Calculated properties

Q: What does DFT (r2SCAN) give for monoclinic Ga$_8$Pd$_3$Sr$_3$ [C2/m, monoclinic]?
A: The unscreened Drude plasma frequency ħω_p is 3.33 eV, the lowest of the three principal unscreened plasma energies is 2.35 eV, the lowest-energy plasmon is 12.88 eV, the quasi-static Q$_{LSPR}$ (−ε$_1$/ε$_2$) at 633 nm is 0.35, the solar absorptance of an opaque sample is 36 % and the visible light transmission (VLT) through a 10 nm film is 22 %.

Task: estimate the r2SCAN+rVV10 result for La6Sn2AsTe3 [C2/m].
Answer: zz component of the Sn electric-field-gradient tensor in its principal axis system 1.54 ×10²¹ V/m², EFG asymmetry parameter η at the Sn site 0.09, zz component of the As electric-field-gradient tensor in its principal axis system -1.69 ×10²¹ V/m², EFG asymmetry parameter η at the As site 0.73, magnitude of C$_Q$(As) 12.7 MHz and highest pure quadrupole resonance frequency of arsenic 6.88 MHz

Task: estimate the DFT (r2SCAN) result for Sc2MgAu6 [C2/m].
Answer: interband imaginary permittivity ε″ at 0.5 eV 71, interband imaginary permittivity ε″ at 0.75 eV 37, interband imaginary permittivity ε″ at 1 eV 23, interband imaginary permittivity ε″ at 1.25 eV 18, interband imaginary permittivity ε″ at 1.5 eV 14 and interband imaginary permittivity ε″ at 2 eV 15

Task: estimate the DFT (r2SCAN) result for tetragonal Co$_4$Nb$_4$Si$_7$ [I4/mmm, tetragonal].
Answer: R(450 nm) 45 %, R(550 nm) 48 %, R(633 nm) 51 % and R(650 nm) 51 %

Q: What does r2SCAN shifted to the HSE06 gap give for orthorhombic PrV$_2$O$_9$I [Pbcm, orthorhombic] (remark: 4f levels left out)?
A: The direct-transition absorption onset at α = 1 × 10⁴ cm⁻¹ is 4.01 eV, the calculated absorption onset energy minus bandgap is 0.09 eV, the direct-transition absorption onset at α = 10 × 10⁴ cm⁻¹ is 4.39 eV, the absorption coefficient at 589 nm from direct transitions is 0.00 per μm and the limiting efficiency of a 0.5-micrometre-thick solar cell based on the direct absorption spectrum is 0.0 %.

Task: estimate the r2SCAN+U shifted to the HSE06 gap result for triclinic Fe$_2$V$_3$SbP$_6$O$_{24}$ [P1, triclinic].
Answer: refractive index n for 589 nm light polarised at 70° to the c axis 1.72, refractive index at 589 nm in a direction 18° from the b axis 1.74 and principal refractive index at 589 nm (20° from a) 1.78

Task: estimate the DFT (r2SCAN) result for Pd8In2P [Immm].
Answer: Pd-4d N(E$_F$) per eV per Pd atom 0.27, In-5s N(E$_F$) per eV per In atom 0.079, In-5p N(E$_F$) per eV per In atom 0.37 and P-3p N(E$_F$) per eV per P atom 0.49

Q: What does DFT (r2SCAN) give for orthorhombic Sn$_5$Ni$_3$Sr$_2$ [Ibam, orthorhombic]?
A: The atomic volume is 22 Å^3/atom.

Task: estimate the DFT (r2SCAN) result for triclinic Ba$_2$ZnScB$_3$O$_9$ [P-1, triclinic].
Answer: magnitude of C$_Q$(Sc) 11.6 MHz and highest pure quadrupole resonance frequency of scandium 2.42 MHz

Task: estimate the r2SCAN+rVV10 shifted to the HSE06 gap result for monoclinic C$_7$H$_6$ClN$_5$Zn [Cc, monoclinic].
Answer: direct-transition absorption onset at α = 1 × 10⁴ cm⁻¹ 4.56 eV, calculated absorption onset energy minus bandgap 0.00 eV, direct-transition absorption onset at α = 10 × 10⁴ cm⁻¹ 4.98 eV, absorption coefficient at 589 nm from direct transitions 0.00 per μm and limiting efficiency of a 0.5-micrometre-thick solar cell based on the direct absorption spectrum 0.0 %

Q: What does DFT (r2SCAN) give for monoclinic ZnIr$_2$Sc$_2$ [C2/c, monoclinic]?
A: The N(E$_F$) with SOC is 0.30 per eV per atom and the cohesive energy with SOC is 5.26 eV atom⁻¹.

Q: What does r2SCAN shifted to the HSE06 gap give for Ho4TiO4Se4 [C2/m]?
A: The long-wavelength index of refraction is 2.71, the optical dielectric constant is 7.37, the real refractive index (589 nm) is 2.38, the optical birefringence (λ → ∞) is 0.665, the birefringence at 589 nm is 0.694 and the direct-transition absorption onset at α = 1 × 10⁴ cm⁻¹ is 1.22 eV.